Simulation summary

- bare W(100), one impact of a neutral 15 eV He atom, incident along the normal, on a line that passes 1.18 Å from W at the top and 1.37 Å from W 1.5 Å below the top, slab at 0 K, depths below the host's highest atom, negative above it: r²SCAN molecular dynamics (remark: one trajectory, not a mean) depth of the projectile (at 0.5 fs) -3.27 Å, depth of the projectile (at 2.9 fs) -2.62 Å, depth of the projectile (at 5.3 fs) -1.97 Å, depth of the projectile (at 7.8 fs) -1.32 Å, depth of the projectile (at 10.4 fs) -0.68 Å, depth of the projectile (at 13.4 fs) -0.10 Å
- clean m-HfO$_2$(-111), one impact of a neutral 50 eV Ar atom, incident along the normal, aimed at a point 0.1 Å from the middle of the widest gap between the top atoms, on a line that passes 0.30 Å from O 2.0 Å below the top and 1.78 Å from Hf 1.5 Å below the top, slab at 0 K, depths below the host's highest atom, negative above it: r²SCAN molecular dynamics (remark: one trajectory, not a mean) depth of the projectile (at 24.8 fs) 0.91 Å, depth of the projectile (at 29.8 fs) 1.32 Å, depth of the projectile (at 72.3 fs) 2.31 Å, depth of the projectile (at 146.2 fs) 2.97 Å, depth of the projectile (at 188.6 fs) 2.59 Å, depth of the projectile (at 272.8 fs) 2.44 Å